- SnF4(001), reaction Sn(OCH3)4* → Sn vacancy + Sn(OCH3)4(g) at a top Sn atom (originally bonded to 6 F), simulation cell with a 1.65 nm² cross-section parallel to the surface: r2SCAN+rVV10 (remark: not checked against measurements; a state may be metastable) desorption energy of the etch product 4.76 eV